Formula, Space group, Method, Result
Ni3Ir3Ga2, Pmmm, r2SCAN, PDOS(E_F) of nickel 3d orbitals per eV per atom of Ni 0.78; PDOS(E_F) of iridium 5d orbitals per eV per atom of Ir 0.59; PDOS(E_F) of gallium 4s orbitals per eV per atom of Ga 0.020; PDOS(E_F) of gallium 4p orbitals per eV per atom of Ga 0.074
NaCa2PbCl8, P2/m, r²SCAN+rVV10, magnetic moment 0.00 μB/atom
SrMgPd2Ga2, P-3m1, r2SCAN, principal component of the electric field gradient at the strontium site -3.15 ×10²¹ V/m²; η of the EFG at Sr 0.00; magnitude of the Sr quadrupole coupling constant 23.2 MHz; max. NQR freq. (Sr) 3.87 MHz; principal component of the electric field gradient at the magnesium site 1.32 ×10²¹ V/m²; η of the EFG at Mg 0.00
KIrZnH6, P312, r2SCAN, distance between the nearest iridium and hydrogen atoms 1.66 Å; distance between the nearest zinc and hydrogen atoms 1.95 Å; distance between the nearest potassium and hydrogen atoms 2.52 Å